DFT results

defect complex V_O + 2 H near the heterointerface of an amorphous ZrO2 film on amorphous Al2O3 (0.1 Å into the amorphous Al2O3 from interface 1) was studied in TASK (remark: one site in one model; shallow levels aren't counted; the passivant doesn't stay bonded at the defect; the defect moves or rebonds away from this site; its depth differs with its charge), where its stable charge state at the VBM of amorphous ZrO2 equals 4 e and its defect charge state with the Fermi level at the conduction band edge of amorphous ZrO2 equals 0.00 e.